DFT results

monoclinic C4H14O8P2Zn in C2/c, no. 15 by r2SCAN+rVV10 => pressure coefficient of the band gap dE_g/dP 103 meV/GPa, theoretical volumetric deformation potential of the energy gap -1.66 eV, theoretical logarithmic volume derivative of the minimum direct bandgap -1.67 eV, bulk modulus −V(∂P/∂V) 16.1 GPa
Au4Ga2Bi3 in C2/m by r2SCAN meta-GGA => ε_1 at 633 nm -20, Im(ε) at 633 nm 29
rhombohedral intermetallic NiPd2Pt2 in R-3m, no. 166 by r2SCAN meta-GGA => electronic DOS at the Fermi energy 0.86 per eV per atom
monoclinic thallium indium tin chloride (Tl2In2SnCl6) in C2/m, no. 12 by r2SCAN+rVV10 => atomic volume 32.6 Å³/atom
cubic barium plutonium niobium oxide (Ba4PuNb3O12) in Im-3m, no. 229 by r2SCAN meta-GGA => Nb–O nearest-neighbor distance 1.96 Å, Pu–O nearest-neighbor distance 2.24 Å, Ba–O nearest-neighbor distance 2.97 Å
monoclinic intermetallic Sc3PdGa3 in C2/m, no. 12 by r2SCAN meta-GGA => ε_1 at 633 nm -2.7, Im(ε) at 633 nm 14
monoclinic intermetallic NiCu2Au8 in C2/m, no. 12 by r2SCAN meta-GGA => formation energy from the elements 0.02 eV/atom
orthorhombic lanthanum magnesium manganese nitride (LaMg2MnN4) in Pmn21, no. 31 by r2SCAN meta-GGA => number of 2p electrons per nitrogen atom in filled states 4.4, N 2p-band center vs. VBM (occupied states) -3.09 eV
monoclinic silver bismuth tin selenide (AgBiSnSe3) in P21/m, no. 11 by r2SCAN+rVV10 => effective mass m_n* for electrons 3° away from [10−1] 0.18 m_e, effective mass of electrons along the crystallographic b axis 0.29 m_e, effective mass m_n* for electrons 2° away from [101] 0.48 m_e
monoclinic scandium telluride (Sc5Te) in Cm, no. 8 by r2SCAN meta-GGA => atomic volume 24.1 Å³/atom
monoclinic NH4BAsO4F in Cc, no. 9 by r2SCAN+rVV10 => V_zz(F) 14.6 ×10²¹ V/m², η_Q(F) 0.06
orthorhombic intermetallic La2Rh3Sn5 in Ibam, no. 72 by r2SCAN meta-GGA => number of 5s electrons per tin atom in filled states 1.3, DOS-weighted average of E − E_F over occupied Sn 5s states -7.69 eV, number of 5p electrons per tin atom in filled states 2.6, DOS-weighted average of E − E_F over occupied Sn 5p states -2.98 eV
trigonal calcium copper fluoride (CaCu2F9) in P321, no. 150 by r2SCAN meta-GGA => theoretical direct band gap 0.26 eV
Y8RuIn2 in C2/m by r2SCAN meta-GGA => average atomic basin volume of yttrium from Bader analysis 21.7 Å³, average atomic basin volume of ruthenium from Bader analysis 44.2 Å³, average atomic basin volume of indium from Bader analysis 45.9 Å³
monoclinic Sc3TeS in P21/m, no. 11 by r2SCAN meta-GGA => electronic DOS at the Fermi energy 0.65 per eV per atom
triclinic lithium zinc niobium oxide (Li3ZnNb4O12) in P1, no. 1 by r2SCAN meta-GGA => V_zz(Zn) 6.31 ×10²¹ V/m², η_Q(Zn) 0.02, Zn quadrupolar coupling constant C_Q (absolute value) 18.6 MHz, highest ν_NQR(Zn) 5.58 MHz